| Formula | Space group | Functional | Energy of mixing from CdZnTe2 and CdZnS2 in the P3m1 structure [meV/atom] |
|---|---|---|---|
| Zn2Cd2TeS3 | Cm, #8 | DFT-PBEsol | 39.27 |